Q: What does PBE0-D3(BJ)//ωB97X-D3(BJ) give for gaseous RhBr3⁺ (quartet, cation of: rhodium tribromide) (remark: a ground state's spin is unsure; the ion may have a lower form)?
A: The electronic energy of the doublet relative to the quartet is 0.17 eV.

Q: What does B2GP-PLYP-D3(BJ)//ωB97X-D3(BJ) give for gaseous NiCl(OH)⁺ (quartet, cation of: chloro(hydroxo)nickel) (remark: the doublet is spin-contaminated, so the true gap may differ much)?
A: The electronic energy of the doublet relative to the quartet is 0.04 eV.

Q: What does ωB97M-V//ωB97X-D3(BJ) give for gaseous Pd(OH)2⁺ (quartet, cation of: dihydroxopalladium) (remark: the doublet is spin-contaminated, so the true gap may differ much)?
A: The electronic energy of the doublet relative to the quartet is 0.19 eV.

Task: estimate the PBE0-D3(BJ)//ωB97X-D3(BJ) result for gaseous Ir(OH)⁻ (quartet, anion of: hydroxoiridium) (remark: a ground state's spin is unsure).
Answer: electronic energy of the doublet relative to the quartet 0.07 eV

Task: estimate the ωB97M-V//ωB97X-D3(BJ) result for gaseous RhCl2Br⁺ (quartet, cation of: bromodichlororhodium) (remark: a ground state's spin is unsure).
Answer: electronic energy of the doublet relative to the quartet 0.02 eV

Q: What does PBE0-D3(BJ)//ωB97X-D3(BJ) give for gaseous TaEt⁺ (quartet, rearranged, cation of: ethyltantalum) (remark: the doublet is spin-contaminated, so the true gap may differ much)?
A: The electronic energy of the doublet relative to the quartet is 0.33 eV.

Task: estimate the ωB97M-V//ωB97X-D3(BJ) result for gaseous Co(SiH3)⁻ (quartet, anion of: (silyl)cobalt) (remark: the doublet is spin-contaminated, so the true gap may differ much; a ground state's spin is unsure).
Answer: electronic energy of the doublet relative to the quartet 0.03 eV

Task: estimate the B2GP-PLYP-D3(BJ)//ωB97X-D3(BJ) result for gaseous WFCl⁻ (quartet, anion of: chlorofluorotungsten) (remark: the doublet is spin-contaminated, so the true gap may differ much; a ground state's spin is unsure).
Answer: electronic energy of the doublet relative to the quartet 0.45 eV